First-principles data

Task: estimate the r²SCAN result for Ti<sub>3</sub>WAl<sub>2</sub>Si<sub>6</sub> in Cm, no. 8.
Answer: compression modulus 149 GPa